Simulation summary

Within r2SCAN ΔSCF on HSE06 geometries, an Al atom (bonded to 4 O at 1.70 to 1.89 Å; 2.9 Å from the defect's centre; 3.2 Å into the amorphous Al2O3 from the interface) at an O vacancy with added 2 H (charge +2; 0.4 Å into the amorphous Al2O3 from the interface) in a stack of a-Al₂O₃-coated a-SiO₂ (remark: atoms' shifts narrowly missed their lab check; one small model of the interface; includes a wider rearrangement of the stack; the frozen core made Al's shifts 12% off in test molecules) is found to have a XPS binding-energy shift of Al 2p from the same atom's defect-free value of 2.16 eV.